vdW-DF2 gives a (010) slab of yttrium zinc selenide (Y6ZnSe5) [C2/m] (d_slab = 6.1 Å) a density of states within about 0.2 eV of the Fermi energy of 0.639 states/eV per atom.